{"formula": "ordered Cd₀.₅Hg₀.₅Se", "sg": "P4/mmm, no. 123", "xc": "r²SCAN", "remark": "without LO-TO splitting", "highest-frequency Γ mode without LO–TO splitting [1/cm]": 160}
{"formula": "CrSn₄", "sg": "Im3̄m, no. 229", "case": "on the lattice of CrAl4", "xc": "GAM", "remark": "without LO-TO splitting", "highest-frequency Γ mode without LO–TO splitting [1/cm]": 461}